Calculated properties

1. Fr₄NpF₁₀ (I4/m, no. 87): HSE theoretical energy gap 1.75 eV
2. TmSc3(BO3)4 (P-1): HSE (remark: 4f levels left out) theoretical energy gap 6.30 eV
3. Tl₆MgI₂Br₆ (Fm3̄m, no. 225): r²SCAN+rVV10 theoretical energy gap 2.74 eV
4. zirconium fluoride (ZrF₄) (Ccce, no. 68): HSE theoretical energy gap 7.87 eV
5. Sn3(BF4)F5 (P21/c): HSE theoretical energy gap 5.40 eV
6. KTl₅Br₆ (C2/m, no. 12): HSE theoretical energy gap 3.18 eV
7. C₈H₆AgF₆N₄P (Fdd2, no. 43): HSE theoretical energy gap 3.74 eV
8. Sr₂CuRh₃O₈ (Cm, no. 8): r²SCAN theoretical energy gap 0.26 eV